We ran DFT-r2SCAN on Zr₈Ti in #51 and found that its mean atomic volume is 22.5 Å3/atom.

We ran DFT-r2SCAN on scheelite-type KTcO₄ and found that its ΔH_f is -1.85 eV atom⁻¹. In the lab, it shows a formation enthalpy of -1035.1 kJ/mol, or -1.788 eV/atom (298 K).

We ran r²SCAN+U+rVV10 on kieserite-type MnSeO₄·H₂O and found that its mean atomic volume is 11.2 Å3/atom.

We ran r²SCAN+rVV10 on CuC₄N₃ in #12 and found that its mean atomic volume is 13.2 Å3/atom.